DFT results

* (010)-oriented 180° domain boundary in polar orthorhombic ZrO₂, space group Pca2_1, with the tetragonal pattern reversed and the polar layers in register, which is locally Pbca, strained across the polar axis by 0% along a and -1.5% along b: r2SCAN+rVV10 (remark: not checked against measurements) theoretical bandgap (of a single domain, on the supercell's k-mesh) 4.38 eV, theoretical bandgap (with the walls, on the supercell's k-mesh) 4.34 eV, valence-band offset relative to a single domain -0.01 eV, conduction band edge relative to a single domain's -0.04 eV
* rutile polymorph of TiO₂, (001) film, in-plane lattice fixed 25% of the way from stress-free to that of RhO₂, P42/mnm structure: HSE06 on r2SCAN+rVV10 geometries (remark: not checked against measurements) theoretical bandgap 3.41 eV